Simulation summary

At the HSE06 hybrid DFT level, the (001) surface of RbO3 (P21/c) (3.7 Å film) (remark: doubtful: it includes the strain energy of another functional's geometry) shows a surface energy per unit area of 0.10 J/m^2.
At the DFT (PBEsol) level, Fe-site Rh in F3 Fe1 In1 (#221) (substitution level 1/7) (remark: doubtful) shows a substitutional energy of 1.75 eV.
At the MEAM (force field) level, Co5 V1 (#65) shows a cell volume per atom of 11.1 Å3/atom.
At the r2SCAN meta-GGA level, Au substituting for Nb in D022 NbAl3 (I4/mmm) (1 in 9) shows a substitutional energy of 2.48 eV.
According to BEEF-vdW, As1 Mn2 P1 Pt10 (#139) has a mean density of states in a window of roughly ±0.4 eV centred on E_F of 0.453 states/eV per atom, a spin polarization near the Fermi level of 32.58 % and a largest local magnetic moment (spin contribution) of 3.930 μB.
According to DFT (PBEsol), Ti-site W (site 2 of 3) in Hf1 N4 Ti3 (#12) (substitution level 1/18) has a mean density of states in a window of roughly ±0.4 eV centred on E_F of 0.393 states/eV per atom.
At the DFT-LDA level, ZrMoSe4 (Cm) shows a mean density of states in a window of roughly ±0.4 eV centred on E_F of 0.377 states/eV per atom.
At the HISS level, Cd3 Mg2 S5 (#44) shows a calculated largest E_g near the Fermi energy of 3.204 eV and a calculated ε(lowest unoccupied) − ε(highest occupied) of 3.204 eV.
At the DFT (PBEsol) level, the (311) surface plane of L12 TiPd3 (5.8 Å thick layer) shows a calculated electronic band gap of 0.00 eV.
At the r2SCAN meta-GGA level, SnGe4CSi2 (P1) shows a calculated density of 4.989 g cm⁻³, a mean nearest-neighbor separation of 2.159 Å, a lattice parameter a of 5.446 Å, a b of 5.448 Å, a c-axis length of 6.547 Å and a mean interatomic distance between germanium and its 4 nearest neighbouring atoms of 2.445 Å.
According to HSE06 hybrid DFT, Sc-site Y in B4 Rh3 Sc1 (#176) (substitution level 1/4) has a substitutional energy of 0.86 eV.
At the PET-OMat-S+D3(BJ) (machine-learned potential) level, a two-dimensional (2D) nanosheet of Ba1 S1 Se1 (#63) (2-layer slab) shows an energy of cleavage of 0.50 J/m^2.
At the r²SCAN+SOC level, the (110) surface plane of Pd2 Sc3 Zn1 (#123) (4.7 Å thick layer) shows a work function φ of 3.50 eV.
At the DFT (PBEsol) level, the (100) surface plane of O4 Ta1 W1 (#31) (5.5 Å thick layer) shows an electron affinity of 3.92 eV.
At the r2SCAN meta-GGA level, Mn1 Pt6 Zn5 (#65) (remark: not the ground state) shows a net magnetic moment μ of 0.37 μ_B/atom.
At the MS-PBEl level, the (001) surface plane of B4 Co4 La1 (#86) (3.8 Å thick layer) (remark: doubtful: it includes the strain energy of another functional's geometry) shows a surface energy per unit area of 2.62 J/m^2.
At the r2SCAN meta-GGA level, Ti-site Re in tetragonal strontium titanium oxide (substitution level 1/8) shows a total magnetic moment per cell of 3 μB.
At the DFT (PBEsol) level, Cs1 K1 Mg1 S4 Sn1 (#23) shows a hole conductivity effective mass (directional harmonic mean) of 0.747 m₀, an arithmetic mean of the Voigt and Reuss shear moduli of 12.76 GPa, a Young's modulus E in the Hill approximation of 32.65 GPa, a highest Gamma-point phonon wavenumber of the calculated cell of 358.9 cm-1, an energy relative to the composition-weighted average of Cs2MgSnS4 and K2MgSnS4 in their I-42m forms of 11.19 meV/atom and a Poisson's ratio (Voigt–Reuss–Hill average) of 0.279.
According to r²SCAN+rVV10+SOC, Ir-site Au in Ir2 La1 Ta2 (#139) (substitution level 1/10) has a mean density of states in a window of roughly ±0.4 eV centred on E_F of 0.613 states/eV per atom.
At the HSE06 hybrid DFT level, K-site Sr in F6 K2 Li1 Ni1 (#225) (substitution level 1/6) shows a substitutional energy of -5.05 eV.
At the r²SCAN+D3(BJ) level, a sheet of NbWS3Se (P21/m) (1 layer) shows a mean density of states in a window of roughly ±0.2 eV centred on E_F of 0.393 states/eV per atom.
At the HSE06 hybrid DFT level, Co1 Ir1 Sc1 Sn1 (#216) shows a mean density of states in a window of roughly ±0.2 eV centred on E_F of 0.287 states/eV per atom, a spin polarization near the Fermi level of 49.03 % and a largest local magnetic moment (spin contribution) of 1.662 μB.
At the r2SCAN meta-GGA level, the (100) surface of RbLiCl2 (Cmcm) (8.2 Å film) shows an electron affinity of 1.31 eV.
At the DFT (PBEsol) level, Co1 Fe1 Ge2 Sc1 (#119) shows a lowest optical-branch frequency at the BZ center (negative for an imaginary mode) of 140.8 cm-1.